Simulation summary

- PbB2Se4 (I422, tetragonal): GW (G0W0@r2SCAN) theoretical VBM–CBM gap 2.26 eV
- NaYTl2Cl6 (R-3, rhombohedral): GGA-PBEsol (remark: without LO-TO splitting) highest optical phonon frequency at Γ 272 cm^-1
- La3ZrO (Pm-3m), neutral O vacancy, 40-atom cell: GGA-PBEsol density of states within about 0.4 eV of the Fermi energy 1.102 states/eV per atom
- Zn3Ga2Sn3N8 (P-4): PET-MAD-S 1.6+D3(BJ) (machine-learned potential) single-crystal elastic constant C44 115.4 GPa, ν_VRH 0.292
- Nb2Ti3C5 (C2/m, monoclinic), (1 1 0) facet, 8.7 Å film: SevenNet-l3i5 (machine-learned potential) E_surf 3.32 J m⁻²
- Pd2Sn3 (P6_3/mmc, hexagonal), In_Pd, 1 in 12: r2SCAN+SOC (remark: doubtful: it includes the strain energy of another functional's geometry) energy of substitution 1.53 eV
- K3ReC4N4O2 (P-1), neutral N-on-C antisite (site 1 of 2), 28-atom cell: DD-r2SCANH (remark: doubtful: the result may have an error that comes from the set-up or the analysis) largest local spin magnetic moment μ_spin 0.166 μB
- K3H2F (Immm, orthorhombic): SevenNet-l3i5 (machine-learned potential) bulk elastic modulus 22 GPa
- IrRh2In4, (10-11) film, about 8 Å thick (on the ordered crystal's own axes), with Pb for the outermost In: r²SCAN density of states within about 0.2 eV of the Fermi energy 0.575 states/eV per atom
- SnSTe (Imma, orthorhombic): HSE (remark: doubtful: it includes the strain energy of another functional's geometry) formation energy from the elements -0.22 eV per atom
- HfRh3Ge2 (P63/mmc), (10-10) surface, 7.3 Å film: r2SCAN+SOC density of states within about 0.2 eV of the Fermi energy 0.555 states/eV per atom
- KAs (P2_12_12_1, orthorhombic), (0 0 1) facet, 17.3 Å film: mTASK (remark: doubtful) theoretical lowest direct band-gap energy E_dir 1.259 eV
- β-arsenic telluride, Ca_Te (6-fold site), 1 in 21: r2SCAN+D3(BJ) theoretical largest eigenvalue gap in the neighborhood of the Fermi level 0.570 eV, theoretical energy gap between occupied and unoccupied states 0.570 eV; vs measured: undoped As2Te3 (C2/m): band gap 1.0 eV (298 K)
- FeSi-type PtAl, Bi_Pt, 1 in 16: HSE density of states within about 0.4 eV of the Fermi energy 0.193 states/eV per atom
- Rb2MgMnF6 (Fm-3m), Ca substituting for Mg, 1 in 4: r2SCAN+rVV10 energy of substitution -0.54 eV
- Ca4YSe5 (I4/mmm, tetragonal), (1 1 0) facet, 11.6 Å film: rev-vdW-DF2 density of states within about 0.2 eV of the Fermi energy 0.171 states/eV per atom
- YSc4N5 (I4/m, tetragonal), (1 0 0) facet, 7.2 Å film: r²SCAN CBM depth below vacuum 2.56 eV
- TaNbMoRh (F-43m, cubic), Ag_Rh, 1 in 8: MS-B86bl (remark: doubtful: it includes the strain energy of another functional's geometry) energy of substitution 1.94 eV
- Ca2MgZn3 (R-3m), neutral Ca interstitial, 24-atom cell, from the pure elements: GGA-PBEsol ΔE_f 1.80 eV
- Sc2BiSbTe6 (Pm, monoclinic): DFT-LDA (remark: doubtful) electron effective mass m* 1.46 m_0
- In5P2As3 (I-4m2, tetragonal), (1 0 0) facet, 8.5 Å film: GGA-PBEsol E_surf 0.59 J m⁻²
- Nb3In (Pm-3n), Re substituting for Nb, 1 in 24: GGA-PBEsol density of states within about 0.4 eV of the Fermi energy 1.244 states/eV per atom
- SnGe3 (C2), neutral Ge vacancy (site 5 of 5), 36-atom cell: mBEEF density of states within about 0.4 eV of the Fermi energy 0.191 states/eV per atom
- Ba5Nb4O15 (P-3m1): r²SCAN electron effective mass m* 1.00 m_0
- Cd4Hg4S5Te3 (Pm, monoclinic): r²SCAN a 7.526 Å, lattice constant b 4.347 Å, c 14.47 Å
- davemaoite (calcium metasilicate) (Pm-3m, cubic), Hf_Ca, 1 in 8: DD-PBE0 theoretical largest eigenvalue gap in the neighborhood of the Fermi level 5.533 eV, theoretical energy gap between occupied and unoccupied states 0.851 eV, total spin moment m_s of the cell 2 μB, largest local spin magnetic moment μ_spin 1.160 μB
- Cs2CaI2Cl2 (I4/mmm, tetragonal): r²SCAN mean atomic volume 47.0 A^3/atom
- ZrAuGa2 (P4/mmm, tetragonal), Li_Ga, 1 in 16: HSE density of states within about 0.4 eV of the Fermi energy 0.345 states/eV per atom
- LaSb, (110) film, about 15 Å thick, with Y for the outermost La: HSE03 (remark: doubtful) workfunction 3.86 eV
- Cd3ZnSe2Te2 (Pmm2, orthorhombic), neutral Vac_Te (next to 2 Cd and 2 Zn), 32-atom cell: DD-RSH-CAM theoretical largest eigenvalue gap in the neighborhood of the Fermi level 1.780 eV, theoretical energy gap between occupied and unoccupied states 1.780 eV
- Ti6C3N2 (C2/m): MS0 (remark: doubtful: it includes the strain energy of another functional's geometry) formation energy from the elements -1.28 eV per atom
- MgSc2Co (P4/mmm, tetragonal): PET-OMat-S (machine-learned potential) lowest optical-branch frequency at the BZ center (negative for an imaginary mode) 128.5 cm^-1